First-principles data

With r2SCAN meta-GGA, we obtain for Ag$_\text{Ru}$ in RuCuAl$_{4}$ (I4/mmm, tetragonal) (substitution level 1/4) an electronic density of states near the Fermi level (within about 0.4 eV) of 0.370 states/eV per atom. With r2SCAN meta-GGA, we obtain for a 2D slab of WSnS$_{4}$ (Cm, monoclinic) (layer number N = 1) (remark: doubtful: it includes the strain energy of another functional's geometry) a ΔH$_{f}$ of -0.4 eV atom⁻¹.